{"formula": "LiAg2PO4", "sg": "I-4", "xc": "r²SCAN", "density of states effective mass for electrons [m₀]": 0.48, "NC (300 K) [cm⁻³]": 8.4e+18, "energy separation between the two lowest conduction bands [eV]": 4.53, "hole effective mass mp* [m₀]": 3.0, "DOS effective mass m*_DOS (holes) [m₀]": 8.7, "valence band effective density of states Nv at 300 K [cm⁻³]": 6.5e+20}
{"formula": "RbKCu₂F₈", "sg": "I4̄", "xc": "HSE", "calculated band gap [eV]": 3.91}